Within r2SCAN+rVV10, ThPu2Se3 in C2/m is found to have a mean Th Bader volume of 24.0 Å³, a mean Pu Bader volume of 22.0 Å³ and a mean Se Bader volume of 28.0 Å³. Within r²SCAN, InNiNb in No. 216 is found to have a mean Nb Bader volume of 16.3 Å³, a mean Ni Bader volume of 16.4 Å³ and a mean In Bader volume of 20.2 Å³. Within r²SCAN, ScLi5Cl8 in No. 65 is found to have a mean Li Bader volume of 3.7 Å³, a mean Sc Bader volume of 9.4 Å³ and a mean Cl Bader volume of 30.9 Å³. Within r²SCAN, BaBe2(BO3)2 in Fddd is found to have a mean Ba Bader volume of 23.9 Å³, a mean Be Bader volume of 1.4 Å³, a mean B Bader volume of 1.5 Å³ and a mean O Bader volume of 15.0 Å³. Within r²SCAN, Ir8Mg in No. 139 is found to have a mean Mg Bader volume of 4.7 Å³ and a mean Ir Bader volume of 15.6 Å³. Within r²SCAN, Pt19Ge12 in C2 is found to have a mean Pt Bader volume of 19.0 Å³ and a mean Ge Bader volume of 12.9 Å³. Within r2SCAN+rVV10, MgEuNa2Sb2 in No. 26 is found to have a mean Na Bader volume of 11.1 Å³, a mean Eu Bader volume of 23.0 Å³, a mean Mg Bader volume of 8.1 Å³ and a mean Sb Bader volume of 58.6 Å³. Within r²SCAN, Hg2VO7As in No. 8 is found to have a mean Hg Bader volume of 19.0 Å³, a mean V Bader volume of 7.5 Å³, a mean As Bader volume of 7.7 Å³ and a mean O Bader volume of 15.2 Å³. Within r²SCAN, YBaF6 in No. 2 is found to have a mean Ba Bader volume of 23.8 Å³, a mean Y Bader volume of 11.9 Å³ and a mean F Bader volume of 14.1 Å³. Ga2Au3Ag4 in No. 12 was studied in r²SCAN, where its mean Ag Bader volume equals 16.3 Å³, its mean Au Bader volume equals 20.1 Å³ and its mean Ga Bader volume equals 13.8 Å³. Within r2SCAN+rVV10, Ag3TeI in No. 146 is found to have a mean Ag Bader volume of 21.1 Å³, a mean Te Bader volume of 31.5 Å³ and a mean I Bader volume of 36.4 Å³. LaCu2Ga2 in I4/mmm was studied in r²SCAN, where its mean La Bader volume equals 21.9 Å³, its mean Cu Bader volume equals 17.2 Å³ and its mean Ga Bader volume equals 17.8 Å³. Within r2SCAN+rVV10, ZrSrSb2 in No. 166 is found to have a mean Sr Bader volume of 20.1 Å³, a mean Zr Bader volume of 16.6 Å³ and a mean Sb Bader volume of 41.6 Å³. Zr6MoRh5 in Cmmm was studied in r²SCAN, where its mean Zr Bader volume equals 13.7 Å³, its mean Mo Bader volume equals 21.3 Å³ and its mean Rh Bader volume equals 21.9 Å³. Within r²SCAN, Y7S in No. 63 is found to have a mean Y Bader volume of 29.7 Å³ and a mean S Bader volume of 27.7 Å³. Within r²SCAN, ZnNi3B2 in No. 12 is found to have a mean Ni Bader volume of 9.9 Å³, a mean Zn Bader volume of 11.7 Å³ and a mean B Bader volume of 6.8 Å³. PtMnZr2 in No. 123 was studied in r²SCAN, where its mean Zr Bader volume equals 15.4 Å³, its mean Mn Bader volume equals 19.3 Å³ and its mean Pt Bader volume equals 24.4 Å³. Within r²SCAN, BaSrCu2P2 in P-3m1 is found to have a mean Ba Bader volume of 25.8 Å³, a mean Sr Bader volume of 18.3 Å³, a mean Cu Bader volume of 17.0 Å³ and a mean P Bader volume of 26.9 Å³. Within r²SCAN, FeMo2Ta3 in No. 123 is found to have a mean Ta Bader volume of 15.3 Å³, a mean Mo Bader volume of 17.5 Å³ and a mean Fe Bader volume of 14.8 Å³. Within r²SCAN, MgPd2Ga in Cmcm is found to have a mean Mg Bader volume of 5.3 Å³, a mean Pd Bader volume of 20.5 Å³ and a mean Ga Bader volume of 13.5 Å³. PtTe2 in No. 166 was studied in r2SCAN+rVV10, where its mean Pt Bader volume equals 20.5 Å³ and its mean Te Bader volume equals 30.4 Å³. C5H11NO2 in No. 62 was studied in r2SCAN+rVV10, where its mean C Bader volume equals 8.1 Å³, its mean H Bader volume equals 5.3 Å³, its mean O Bader volume equals 16.9 Å³ and its mean N Bader volume equals 7.2 Å³. Within r²SCAN, B2 ZnGd is found to have a mean Gd Bader volume of 20.6 Å³ and a mean Zn Bader volume of 25.4 Å³. Within r²SCAN, ZnRh8Y3 in No. 160 is found to have a mean Y Bader volume of 14.3 Å³, a mean Rh Bader volume of 18.3 Å³ and a mean Zn Bader volume of 14.8 Å³.